First-principles data

Calculations on Li3Cu2P2 in R-3m with r²SCAN yield a phonon-limited resistivity at 300 K along the most conductive direction (r2SCAN) of 7.29 μΩ-cm, a maximum-to-minimum directional resistivity ratio from the r²SCAN functional of 63.21, a phonon-limited resistivity at 77 K from the Ziman formula (r2SCAN) of 1.26 μΩ-cm, a temperature coefficient of the phonon-limited resistivity at 300 K in r2SCAN of 0.40 % per K, a Drude mean free time of electrons at 300 K from the r2SCAN functional of 23.0 fs and a plasma energy ħω_p (r2SCAN) of 4.43 eV.

Calculations on Ni2CuBe2Si in P-3m1 with r²SCAN yield a phonon-limited resistivity at 300 K along the most conductive direction (r2SCAN) of 7.73 μΩ-cm, a maximum-to-minimum directional resistivity ratio from the r²SCAN functional of 1.43, a phonon-limited resistivity at 77 K from the Ziman formula (r2SCAN) of 1.01 μΩ-cm, a temperature coefficient of the phonon-limited resistivity at 300 K of 0.40 % per K, a Drude mean free time of electrons at 300 K from the r2SCAN functional of 11.3 fs and a plasma energy ħω_p (r2SCAN) of 7.10 eV.

Calculations on ZrRuSb in F-43m with r²SCAN yield a phonon-limited resistivity at 300 K along the most conductive direction (r2SCAN) of 62.79 μΩ-cm, a maximum-to-minimum directional resistivity ratio from the r²SCAN functional of 1, a phonon-limited resistivity at 77 K from the Ziman formula (r2SCAN) of 10.63 μΩ-cm, a temperature coefficient of the phonon-limited resistivity at 300 K in r2SCAN of 0.36 % per K, a Drude mean free time of electrons at 300 K from the r2SCAN functional of 4.6 fs and a plasma energy ħω_p (r2SCAN) of 4.10 eV.

With r²SCAN, we obtain for SrZn2Si2 in I4/mmm a phonon-limited resistivity at 300 K along the most conductive direction (r2SCAN) of 20.98 μΩ-cm, a maximum-to-minimum directional resistivity ratio from the r²SCAN functional of 1.55, a phonon-limited resistivity at 77 K from the Ziman formula (r2SCAN) of 3.97 μΩ-cm, a temperature coefficient of the phonon-limited resistivity at 300 K in r2SCAN of 0.365 % per K, a τ_Drude(300 K) of 11.9 fs and a plasma energy ħω_p (r2SCAN) of 4.17 eV.

With r²SCAN, we obtain for ThGa2 in P6/mmm a phonon-limited resistivity at 300 K along the most conductive direction (r2SCAN) of 18.83 μΩ-cm, a maximum-to-minimum directional resistivity ratio from the r²SCAN functional of 1.6, a phonon-limited resistivity at 77 K from the Ziman formula (r2SCAN) of 4.21 μΩ-cm, a temperature coefficient of the phonon-limited resistivity at 300 K in r2SCAN of 0.35 % per K, a Drude mean free time of electrons at 300 K from the r2SCAN functional of 27.6 fs and a plasma energy ħω_p (r2SCAN) of 2.87 eV.

With r²SCAN, we obtain for RbPtP in P2_13 a phonon-limited resistivity at 300 K along the most conductive direction (r2SCAN) of 40.71 μΩ-cm, a maximum-to-minimum directional resistivity ratio from the r²SCAN functional of 1, a phonon-limited resistivity at 77 K from the Ziman formula (r2SCAN) of 5.27 μΩ-cm, a temperature coefficient of the phonon-limited resistivity at 300 K of 0.39 % per K, a Drude mean free time of electrons at 300 K from the r2SCAN functional of 18.5 fs and a plasma energy ħω_p (r2SCAN) of 2.55 eV.

With r²SCAN, we obtain for LiMgHg2 in P4/mmm a phonon-limited resistivity at 300 K along the most conductive direction (r2SCAN) of 8.27 μΩ-cm, a maximum-to-minimum directional resistivity ratio from the r²SCAN functional of 1.04, a phonon-limited resistivity at 77 K from the Ziman formula (r2SCAN) of 1.82 μΩ-cm, a temperature coefficient of the phonon-limited resistivity at 300 K in r2SCAN of 0.35 % per K, a τ_Drude(300 K) of 7.9 fs and a plasma energy ħω_p (r2SCAN) of 8.55 eV.

With r²SCAN, we obtain for Zr2PdSb3 in P-4m2 a phonon-limited resistivity at 300 K along the most conductive direction (r2SCAN) of 28.68 μΩ-cm, a maximum-to-minimum directional resistivity ratio from the r²SCAN functional of 7.87, a phonon-limited resistivity at 77 K from the Ziman formula (r2SCAN) of 7.62 μΩ-cm, a temperature coefficient of the phonon-limited resistivity at 300 K in r2SCAN of 0.35 % per K, a Drude mean free time of electrons at 300 K from the r2SCAN functional of 8.3 fs and a plasma energy ħω_p (r2SCAN) of 3.81 eV.